Calculated properties

## Sn8AuPd (C222), +1.6% axial strain along [010] at fixed cross-section
DFT (PBEsol) results
remark: doubtful
density of states within about 0.2 eV of the Fermi level: 0.438 states/eV per atom
energy relative to the unstrained cell: 1.546 meV/atom

## NbZrSi2 (Pmmm), at 7.5 GPa
LDA (VWN) results
density of states within about 0.2 eV of the Fermi level: 0.550 states/eV per atom

## NaSn2AsBr2 (P-6m2)
PW91 results
density of states within about 0.2 eV of the Fermi level: 0.122 states/eV per atom

## layered perovskite MoSr2O4 (I4/mmm), uniaxial [110] strain of -1.2%
DFT (PBE) results
density of states within about 0.2 eV of the Fermi level: 0.341 states/eV per atom

## HfZrN2 (R-3m)
WC results
density of states within about 0.2 eV of the Fermi level: 0.310 states/eV per atom
mean Fermi velocity: 8.679 10⁵ m/s

## CoCuIn (P63/mmc)
PW91 results
density of states within about 0.2 eV of the Fermi level: 0.609 states/eV per atom
spin polarisation near the Fermi level: -35.20 %
largest spin moment on one atom: 1.162 μB

## Ba2FeNbO6 (P4/mmm), -3% biaxial strain in the (110) plane, other dimensions held
AM05 results
remark: not the ground state
density of states within about 0.2 eV of the Fermi level: 0.259 states/eV per atom
spin polarisation near the Fermi level: -36.59 %
largest spin moment on one atom: 2.971 μB
energy relative to the unstrained cell: 24.02 meV/atom
mean in-plane stress, positive in tension: -10.32 GPa

## Ti3NbSi2Ge2 (Pmmm)
DFT-LDA results
density of states within about 0.2 eV of the Fermi level: 0.606 states/eV per atom

## Ta3CN2 (Amm2), -3.6% biaxial strain parallel to (001)
RPBE results
density of states within about 0.2 eV of the Fermi level: 0.206 states/eV per atom

## HfZr2AlN4 (Pmm2)
r2SCAN meta-GGA results
density of states within about 0.2 eV of the Fermi level: 0.242 states/eV per atom

## Al4CuRh (P4/mmm), at 6 GPa
DFT (PBE) results
density of states within about 0.2 eV of the Fermi level: 0.445 states/eV per atom

## ordered Sn0.5Ge0.5 (I-4m2), +1% biaxial strain parallel to (110)
DFT-LDA results
density of states within about 0.2 eV of the Fermi level: 0.417 states/eV per atom
mean Fermi velocity: 12.76 10⁵ m/s
energy relative to the unstrained cell: 1.959 meV/atom
mean in-plane stress, positive in tension: 1.280 GPa

## PtSi (F-43m), at 12 GPa
DFT (PBE) results
density of states within about 0.2 eV of the Fermi level: 0.391 states/eV per atom
mean Fermi velocity: 9.747 10⁵ m/s

## BiGa (R-3m)
DFT (PBE) results
density of states within about 0.2 eV of the Fermi level: 0.573 states/eV per atom

## BVCSn (P3m1)
revPBE results
density of states within about 0.2 eV of the Fermi level: 0.555 states/eV per atom
mean Fermi velocity: 2.486 10⁵ m/s

## BiAgLi2 (F-43m)
WC results
density of states within about 0.2 eV of the Fermi level: 0.066 states/eV per atom

## In3ScB3 (R3m)
r2SCAN meta-GGA results
density of states within about 0.2 eV of the Fermi level: 0.358 states/eV per atom

## AlB3N2As2 (Pmm2), cell parameters taken from AlB3N2P2
DFT-LDA results
remark: doubtful: this method may have relaxed the cell to another structure than the given one
density of states within about 0.2 eV of the Fermi level: 0.269 states/eV per atom

## cubic Laves phase Al2La (Fd-3m), at 3 GPa
revPBE results
density of states within about 0.2 eV of the Fermi level: 0.595 states/eV per atom

## In2Te3, free-standing 2D crystal, biaxially strained in plane by +1%
PBE+D2 results
density of states within about 0.2 eV of the Fermi level: 0.393 states/eV per atom

## CuFeSi2 (Pmn2_1)
DFT (PBEsol) results
density of states within about 0.2 eV of the Fermi level: 0.309 states/eV per atom
spin polarisation near the Fermi level: 24.67 %
largest spin moment on one atom: 0.951 μB

## W3Ta3N4 (P4mm), +1% axial strain along [110] at fixed cross-section
SCAN results
density of states within about 0.2 eV of the Fermi level: 0.281 states/eV per atom

## TiF3, free-standing 2D crystal, biaxially strained in plane by +1%
DFT (PBEsol) results
density of states within about 0.2 eV of the Fermi level: 1.011 states/eV per atom
spin polarisation near the Fermi level: 100 %
largest spin moment on one atom: 0.823 μB

## BiSb (P4/mmm), started as Pm
WC results
density of states within about 0.2 eV of the Fermi level: 0.579 states/eV per atom